Simulation summary

Task: estimate the DFT-PBEsol result for Br incorporated on the S sublattice (BrS) in titanium monosulfide (TiS) [P-6m2] (1-in-18 replacement).
Answer: substitution energy 2.19 eV

Q: What does DFT (r2SCAN) give for Ag incorporated on the Cu sublattice (AgCu) in Co7Cu [Fm-3m] (1-in-4 replacement)?
A: The substitution energy is 1.25 eV.

Task: estimate the hybrid DFT (HSE06) result for Sb substituting for Mg in wurtzite MgSe [P63mc] (1 in 24).
Answer: substitution energy 4.31 eV

Q: What does r2SCAN+SOC give for V substituting for Mo (next to 4 Nb and 4 W) in Nb3W2Mo4 [P-3m1] (1 in 16) (remark: doubtful: it includes the strain energy of another functional's geometry)?
A: The substitution energy is 0.11 eV.

Q: What does DFT-PBEsol give for Nb substituting for W (next to 8 W) in Ta4W5 [I4/mmm] (1 in 15)?
A: The substitution energy is 0.07 eV.

Task: estimate the AM05 result for Si incorporated on the Al sublattice (Si_Al) in Zr2V3Al [R-3m] (1-in-4 replacement) (remark: doubtful: it includes the strain energy of another functional's geometry).
Answer: substitution energy -1.36 eV

Task: estimate the r2SCAN+SOC result for Ag incorporated on the Nb sublattice (AgNb) (site 2 of 2) in NbPt3 [P21/m] (1-in-8 replacement) (remark: doubtful: it includes the strain energy of another functional's geometry).
Answer: substitution energy 2.93 eV

Task: estimate the DFT (r2SCAN) result for Zn incorporated on the Pt sublattice (ZnPt) in RhPt3Al4 [R3] (1-in-12 replacement).
Answer: substitution energy 1.25 eV

Q: What does DFT (r2SCAN) give for Cu incorporated on the Ni sublattice (CuNi) in Ca4Ni [R-3m] (1-in-7 replacement)?
A: The substitution energy is -0.01 eV.

Task: estimate the r2SCAN+rVV10 result for Hf incorporated on the Sc sublattice (HfSc) (5-fold site) in Sc2Zn2O5 [R3m] (1-in-8 replacement) (remark: doubtful: it includes the strain energy of another functional's geometry).
Answer: substitution energy 1.66 eV

Q: What does HSE06+D3(BJ) give for Re incorporated on the Mo sublattice (Re_Mo) (next to 6 S) in MoVS3Te [P-6m2] (1-in-6 replacement) (remark: doubtful: it includes the strain energy of another functional's geometry)?
A: The substitution energy is 1.35 eV.

Task: estimate the DFT (r2SCAN) result for Cl incorporated on the O sublattice (ClO) (site 1 of 4) in mullite-type Bi2Fe4O9 (1-in-18 replacement) (remark: not the ground state).
Answer: substitution energy 0.99 eV

Task: estimate the r2SCAN+D3(BJ) result for S incorporated on the Po sublattice (SPo) (site 2 of 2) in Cs3PoSe [P-6] (1-in-6 replacement).
Answer: substitution energy -0.20 eV

Q: What does DFT (r2SCAN) give for Bi incorporated on the Sb sublattice (BiSb) in Al4As3Sb [I-42m] (1-in-4 replacement)?
A: The substitution energy is 0.64 eV.

Task: estimate the hybrid DFT (HSE06) result for Y incorporated on the La sublattice (YLa) in LaRhBN [P4/nmm] (1-in-8 replacement).
Answer: substitution energy -0.07 eV

Task: estimate the DFT (r2SCAN) result for W incorporated on the Zr sublattice (WZr) (site 2 of 3) in Hf5Zr3C8 [P3m1] (1-in-9 replacement).
Answer: substitution energy 2.15 eV